Calculated properties

HSE06 gives the Be_{Si}–Oᵢ pair in 4H-SiC (4H polytype, charge -1, spin 1/2, on the quasi-cubic site of Si, about Cs symmetry, nucleus: C with 4 Si at 1.86 to 1.90 Å, 2.83 Å from the atom with the most spin, mean of 2 alike) a ¹³C Fermi contact term a of 17.8 MHz, a dipolar part of the ¹³C hyperfine interaction, (A∥ − A_iso)/2 of 2.91 MHz, a ∫(ρ↑ − ρ↓) dV over the atom's Voronoi cell of 0.027 electrons, a PAW-sphere s spin population of the atom of 0.003 electrons and an atomic p spin population ρ_p (PAW sphere) of 0.013 electrons.
r2SCAN on HSE06 geometries predicts that the O_{C}–V_{C} pair in C [Fd-3m, No. 227] (charge +1, spin 1/2, about Cs symmetry, nucleus: C with 3 C at 1.49 to 1.51 Å, 2.66 Å from the atom with the most spin) (remark: may be spin-contaminated; in a test radical the isotropic part was over 25% off the all-electron value) has a ¹³C Fermi contact term a of -160 MHz and a dipolar part of the ¹³C hyperfine interaction, (A∥ − A_iso)/2 of -44.5 MHz.